First-principles data

rev-vdW-DF2 predicts that the band of the N-H stretch of NH bonded to two Si (one mode per cell) at the reacting site before the step N-H* + Hf(NMe2)4 → N-Hf(NMe2)3* + HNMe2 on amorphous Si₃N₄ slab bearing 4.3 NH₂ and 4.3 NH per square nanometer of surface (cell covering 1.2 square nanometres) (remark: such values missed their lab check in r2SCAN+rVV10; one small patch, and a learned potential made the glass) has a harmonic frequency ω of 3443 cm-1.
DFT-PBEsol gives N(Se) in 2H-WSe₂ (2H polytype, at the measured lattice, charge -1, C3v symmetry, local vibrational mode: the 2nd highest of 3, mainly a stretch of W-N, degenerate) a harmonic frequency ω of 559 cm-1.
rev-vdW-DF2 gives the band of the S-C stretch of CH2 bonded to C and S (one mode per cell) at the reacting site after the step OH* + EtSH → SEt* + H2O on hydroxylated m-HfO₂(-111) with 2.3 terminal and 2.3 bridging OH groups per nm² (cell covering 1.3 square nanometres) (remark: such values missed their lab check in r2SCAN+rVV10; the product may have lower forms) a harmonic frequency ω of 642 cm-1.
rev-vdW-DF2 gives the band of the twist of SiH2 bonded to two O (mixed with the torsion of OH bonded to Si; one mode per cell) at the reacting site after the step O-SiH2(NEt2)* + H2O → O-SiH2(OH)* + HNEt2 (earlier: SiH2(NEt2)2 binds at O-H and loses NEt2 as HNEt2) on InGaZnO₄ (amorphous, surface OH: 6.9 nm⁻²) (cell covering 1.2 square nanometres) (remark: such values missed their lab check in r2SCAN+rVV10; one small patch, and a learned potential made the glass; the product may have lower forms) a harmonic frequency ω of 725 cm-1.
r²SCAN+rVV10 gives the band of the antisymmetric C-H stretch of CH3 bonded to Si (2 modes per cell) at the reacting site after the step SiH3CH3(g) → SiH2CH3* + H* (at the two atoms of one dimer (bare Ge and bare Ge)) on bare germanium (001) surface with a 2×1 reconstruction (cell covering 2.6 square nanometres) (remark: the product may have lower forms) an intensity-weighted average harmonic wavenumber of 3095 cm-1, an anharmonic frequency (Morse estimate) of 2967 cm-1 and a harmonic wavenumber with deuterium substituted for hydrogen of 2290 cm-1.
rev-vdW-DF2 predicts that the band of the antisymmetric Al-O stretch of O bonded to three Al (the lower in wavenumber of 2 such; one mode per cell) at the reacting site after the step MoO2Cl2 → MoOCl2* + O* on bare Al(111) surface (cell covering 1.1 square nanometres) (remark: such values missed their lab check in r2SCAN+rVV10; the product may have lower forms) has a harmonic frequency ω of 520 cm-1.
DFT-r2SCAN gives Be(Ga)-B(Ga) in wurtzite GaN (charge 0, Cs symmetry, local vibrational mode: the 9th highest of 11, in a phonon gap) (remark: its lab check passed, but had no case like this) a harmonic frequency ω of 441 cm-1 and an ω_harm (defect B: ¹¹B → ¹⁰B) of 444 cm-1.
DFT-PBEsol gives the band of the rock of CH3 bonded to Si (the 2nd highest in wavenumber of 3 such; one mode per cell) at the reacting site after the step O-H* + O-SiMe2(NMe2)* → (O)2SiMe2* + HNMe2 (earlier: SiMe2(NMe2)2 binds at O-H and loses NMe2 as HNMe2) on SiO₂ (amorphous, surface OH: 4.1 nm⁻²) (cell covering 1.5 square nanometres) (remark: such values missed their lab check in r2SCAN+rVV10; one small patch, and a learned potential made the glass; the product may have lower forms) a harmonic frequency ω of 718 cm-1.
r²SCAN+rVV10 gives the band of the antisymmetric C-H stretch of CH3 bonded to C (mixed with the antisymmetric C-H stretch of CH2 bonded to C and Zn; the 2nd highest in wavenumber of 3 such; one mode per cell) at the reacting site after the step ZnEt2 → ZnEt* + Et* on bare Mo(110) surface (cell covering 1.1 square nanometres) (remark: such values missed their lab check in r2SCAN+rVV10; the product may have lower forms) a harmonic frequency ω of 3061 cm-1, an anharmonic frequency (Morse estimate) of 2929 cm-1 and a harmonic wavenumber with deuterium substituted for hydrogen of 2264 cm-1.
DFT-PBEsol gives the band of the bend of CH bonded to two C and Ru (mixed with the C-C stretch of CH bonded to two C and Ru; the 2nd highest in wavenumber of 7 such; 2 modes per cell) at the reacting site after the step C5H5* → C5H4* + H* (earlier: Cp is adsorbed alone) on bare Ru(0001) surface (cell covering 1.0 square nanometres) (remark: such values missed their lab check in r2SCAN+rVV10; the product may have lower forms) an intensity-weighted average harmonic wavenumber of 1200 cm-1.
rev-vdW-DF2 gives the band of the rock of CH3 bonded to Si (the highest in wavenumber of 3 such; 3 modes per cell) at the reacting site after the step O-H* + SiMe3(NMe2) → O-SiMe3* + HNMe2 on (1-102)-oriented α-Al₂O₃ with a hydroxylated surface (4.1 terminal and 4.1 bridging OH sites/nm²) (cell covering 1.2 square nanometres) (remark: such values missed their lab check in r2SCAN+rVV10; the product may have lower forms) an intensity-weighted average harmonic wavenumber of 835 cm-1.
PBEsol at r²SCAN's lattice gives Oᵢ-Mo(In) in bixbyite In₂O₃ (charge +1, C1 symmetry, local vibrational mode: the 3rd highest of 6, mostly of atoms other than the defect's O) (remark: its lab check passed, but had no case like this) a harmonic frequency ω of 658 cm-1.
PBEsol at r²SCAN's lattice gives N(As)-Cu(Ga) in zincblende GaAs (charge -2, C3v symmetry, local vibrational mode: the highest of 2, 2-fold degenerate) a harmonic vibrational frequency (64-site supercell, single k-point) of 507 cm-1.
RPBE gives F(S)-C(S) in 2H-MoS₂ (2H polytype, at the measured lattice, charge 0, C3v symmetry, local vibrational mode: the highest of 2) a harmonic frequency ω of 626 cm-1.
r²SCAN+rVV10 predicts that the band of the C-C stretch of CH bonded to two C and Ru (mixed with the bend of CH bonded to two C and Ru; the higher in wavenumber of 2 such; 2 modes per cell) at the reacting site after the step Si-H* + RuCp2 → Si-Ru(C5H5)* + CpH on H/Si(100)-(2×1) at 1 ML coverage (one H on each dimerized Si) (cell covering 1.2 square nanometres) (remark: the product may have lower forms) has an intensity-weighted average harmonic wavenumber of 1369 cm-1 and a harmonic wavenumber with deuterium substituted for hydrogen of 1339 cm-1.
DFT-PBEsol gives the band of the bend of GeH bonded to three Si (2 modes per cell) at the reacting site before the step O-H* + SiMe3(NMe2) → O-SiMe3* + HNMe2 on Si₀.₅Ge₀.₅(100), dimers OH-terminated on Si and H-terminated on Ge, alternating sides along the row (cell covering 1.2 square nanometres) (remark: one random arrangement of the alloy) an intensity-weighted average harmonic wavenumber of 537 cm-1.
PBEsol at r²SCAN's lattice gives Hᵢ-Hᵢ in zincblende ZnS (F-43m, No. 216) (charge 0, D2d symmetry, local vibrational mode: the 2nd highest of 4, mainly a rattling of the whole H2 molecule, 2-fold degenerate) a harmonic vibrational frequency (64-site supercell, single k-point) of 737 cm-1.
RPBE at r²SCAN's lattice predicts that N(O)-Ge(La) in hexagonal La₂O₃ (charge 0, at a 4-fold site of O, C1 but nearly Cs symmetry, local vibrational mode: the 2nd highest of 2 found about its light atoms, mostly of atoms other than the defect's N) (remark: its lab check passed, but had no case like this; may lie within the host's longitudinal optical band) has a harmonic frequency ω of 545 cm-1.
DFT-PBEsol gives the band of the W-O stretch of O bonded to Mo and W (mixed with the Mo-O stretch of O bonded to Mo and W; Mo-Cl stretch of Cl bonded to Mo; one mode per cell) at the reacting site after the step MoO2Cl2 → MoO2Cl* + Cl* on clean monoclinic WO₃(001) surface (cell covering 1.1 square nanometres) (remark: such values missed their lab check in r2SCAN+rVV10; the product may have lower forms; less sure, as it couples to atoms that were held) a harmonic frequency ω of 438 cm-1.
DFT-r2SCAN gives Hᵢ-C(Si) in β-SiC (3C polytype, charge 0, C3v symmetry, local vibrational mode: the 2nd highest of 5, a bend or wag of H across its bond to C, 2-fold degenerate) (remark: may lie within the host's longitudinal optical band) a harmonic frequency ω of 1003 cm-1 and a vibrational frequency in the harmonic approximation with the defect's C labelled as ¹³C rather than ¹²C of 1002 cm-1.
PBEsol at r²SCAN's lattice predicts that C(O)-C(O) in m-ZrO₂ (charge +1, at a 3-fold site of O, C1 symmetry, local vibrational mode: the only one, mainly a stretch of C-C) (remark: its lab check passed, but had no case like this) has a harmonic frequency ω of 1621 cm-1.
DFT-PBEsol predicts that the band of the skeletal bend at CH bonded to two C and Ir (mixed with the symmetric Ir-C stretch of CH bonded to two C and Ir; the 4th highest in wavenumber of 4 such; 2 modes per cell) at the reacting site after the step RuCp2 → Ru(C5H5)* + C5H5* on bare Ir(111) surface (cell covering 1.0 square nanometres) (remark: such values missed their lab check in r2SCAN+rVV10; the product may have lower forms) has an intensity-weighted average harmonic wavenumber of 431 cm-1.
DFT-r2SCAN gives Cu on Zn's site next to Si on Zn's site in wurtzite ZnO (P63mc) (charge +1, C1 symmetry, local vibrational mode: the 2nd highest of 6) (remark: its lab check passed, but had no case like this) a harmonic frequency ω of 820 cm-1, a harmonic LVM frequency ω with ³⁰Si instead of ²⁸Si as the defect Si atom of 808 cm-1 and a harmonic vibrational frequency with ¹⁸O substituted for ¹⁶O at an O site 1.67 Å from the defect Si atom of 805 cm-1.
DFT-r2SCAN gives C(O)-C(O) in ordered Hf₀.₅Zr₀.₅O₂ (Pc, No. 7) (polar orthorhombic phase, Hf and Zr in alternate (001) planes, charge +4, at a 4-fold site of O, C1 symmetry, local vibrational mode: the 3rd highest of 4) (remark: its lab check passed, but had no case like this; the structure may be metastable in r2SCAN) a harmonic frequency ω of 938 cm-1 and a harmonic frequency with both ¹²C atoms of the defect replaced by ¹³C of 925 cm-1.
rev-vdW-DF2 gives the band of the rock of NH2 bonded to Al and Hf (mixed with the antisymmetric Al-N stretch of NH bonded to three Al; one mode per cell) at the reacting site after the step N-H* + N-Hf(NH2)3* → (N)2Hf(NH2)2* + NH3 (earlier: HfCl4 binds at N-H and loses Cl as HCl, then NH3 replaces the grafted group's Cl with NH2, releasing HCl (three times)) on AlN(10-10) surface with each top-layer Al capped by one NH₂ and each top-layer N by one H (cell covering 0.9 square nanometres) (remark: the product may have lower forms) a harmonic frequency ω of 651 cm-1.